Computed values

compound	symmetry	system	theory	remark	highest phonon wavenumber at q = 0 (without LO–TO splitting) [1/cm]
AgC2N3 (silver dicyanamide)	#62	-2% uniaxial deformation along [001]	PBEsol	doubtful: the cell isn't fully relaxed; without LO-TO splitting	2337